Simulation summary

Within vdW-DF-cx, MoSi2-type Zr2Pd (space group I4/mmm) is found to have a density of states within about 0.2 eV of the Fermi level of 0.698 states/eV per atom and a mean Fermi velocity of 4.109 10⁵ m/s. Within DFT-PBEsol, trigonal ordered TaW<sub>0.5</sub>Mo<sub>0.5</sub>C<sub>2</sub> (space group P3m1, No. 156) is found to have a density of states within about 0.2 eV of the Fermi level of 0.630 states/eV per atom, a shear modulus (Hill average) of 190.9 GPa, a Young's modulus (Hill average) of 483.4 GPa, an elastic constant C11 of 543.5 GPa, an elastic constant C12 of 222.3 GPa and an elastic constant C13 of 204.3 GPa. Within DFT (LDA), cubic MgZrPtAg (space group F-43m, No. 216) is found to have a density of states within about 0.2 eV of the Fermi level of 0.668 states/eV per atom and a mean Fermi velocity of 4.281 10⁵ m/s. tetragonal LaIr<sub>2</sub>In<sub>2</sub> (space group I4/mmm, No. 139) was studied in DFT-PBEsol, where its density of states within about 0.2 eV of the Fermi level equals 0.544 states/eV per atom, its elastic constant C11 equals 126.8 GPa, its elastic constant C12 equals 108.5 GPa, its elastic constant C13 equals 100.3 GPa, its elastic constant C33 equals 170.6 GPa and its elastic constant C44 equals -1.29 GPa. tetragonal BaLa<sub>2</sub>Ga<sub>3</sub> (space group P4/mmm, No. 123) (on the lattice of CaLa2Ga3) was studied in DFT-PBEsol, where its density of states within about 0.2 eV of the Fermi level equals 0.703 states/eV per atom. Within DFT-HSE06, tetragonal RuCoGa<sub>2</sub> (space group P4/mmm, No. 123) is found to have a density of states within about 0.2 eV of the Fermi level of 0.233 states/eV per atom, a mean Fermi velocity of 8.833 10⁵ m/s, a shear modulus (Hill average) of 118.3 GPa, a Young's modulus (Hill average) of 300.1 GPa, an elastic constant C11 of 372.1 GPa and an elastic constant C12 of 126.6 GPa. orthorhombic ZrNbN<sub>2</sub> (space group Pmmn, No. 59) was studied in rSCAN, where its density of states within about 0.2 eV of the Fermi level equals 0.401 states/eV per atom. IrPtCu2 (space group P4mm) (on the lattice of IrNiCu2) was studied in vdW-DF3-opt1, where its density of states within about 0.2 eV of the Fermi level equals 0.854 states/eV per atom and its mean Fermi velocity equals 3.730 10⁵ m/s.